First-principles data

| formula | theory | remark | dTS(Mo-H), breaking bond [Å] | TS imaginary mode frequency with a frozen slab (absolute value) [cm^-1] | net adsorbate charge at the transition state from Bader analysis [e] | zero-point vibrational energy correction to the forward reaction barrier [eV] |
|---|---|---|---|---|---|---|
| MoH2(ads) → MoH(ads) + H(ads) on hexagonal MoSi2(10-11) (Si termination) | rev-vdW-DF2 | the barrier may be far too high, as the path may not begin at the reactant's lowest pose | 2.57 | 435 | -0.26 | -0.05 |
| reaction MoH((CH3)3CN)2Cl* → Mo((CH3)3CN)2Cl* + H* on Mo(110) | rev-vdW-DF2 | - | 2.54 | 424 | -2.18 | -0.06 |